Calculated properties

When a Ge dangling bond (backed by three Ge) with added F near the interface of GeO2 on Ge(001) (1.4 Å into the Ge from interface 2) is calculated with r2SCAN (remark: one site in one model; shallow levels aren't counted; a lower structure may be missing), the thermodynamically stable charge state across the entire band gap of Ge is 0.00 e.